Calculated properties

GGA-PBEsol gives ZnNi5 (Cmmm) a lattice constant a of 3.503 Å, a lattice constant b of 10.49 Å, a lattice constant c of 3.495 Å, a density of 9.282 g/cm³, a mean distance to the nearest neighbour of 2.447 Å and a shortest distance from Ni to its first shell of neighbours of 2.431 Å.